Calculated properties

Crystal & System & Functional & Remark & Result \\
\hline
water-solvated Si(AsH$_{2}$)(SiH$_{3}$)(OH)-H & prior to attack on the bond marked by the dash & B3LYP-D4/C-PCM & - & distance between the central Si and the leaving H 1.491 Å \\
Ti(N(CH3)2)2Cl2 adsorbed on N/Ti-terminated TiN(100) & - & RPBE//rev-vdW-DF2 & the same calculation in rev-vdW-DF2 missed its lab check & adsorption energy E$_{ads}$ (negative = bound) -0.64 eV; formation energy referenced to solid Ti and gas-phase CH$_{4}$, NH$_{3}$, HCl and H$_{2}$ 0.40 eV \\
gas-phase dissociation CdMe → Cd + CH3 & - & ωB97M-V//ωB97X-D3(BJ) & not checked against measurements & bond strength (BDE, 0 K) 0.47 eV \\
reaction chd* → cyclo[CH2CHCHCHCHCH]* + H* on Si-terminated Mo5Si3(110) & chd: 1,3-cyclohexadiene & optB88-vdW//rev-vdW-DF2 & the same calculation in rev-vdW-DF2 missed its lab check; the barrier may be too low, as DFT didn't follow the whole path & forward barrier E$_{a}$,fwd, referenced to the adsorbed reactant 0.98 eV; energy of the activated complex relative to the reactant in the gas phase -0.80 eV \\